Calculated properties

| compound | system | method | remark | ground-state IAO charge of F [e] |
|---|---|---|---|---|
| Al$_{2}$O$_{3}$ film on the GaN(0001) substrate | added F atom (bonded to 1 Al at 1.78 Å; 0.5 Å into the amorphous Al2O3 from the interface at the Ga face (0001) of GaN) at an O vacancy with added 2 F (charge 0; 0.7 Å into the amorphous Al2O3 from the interface at the Ga face (0001) of GaN) in a stack | HSE | one small model of the interface; the glass has partly ordered | -0.50 |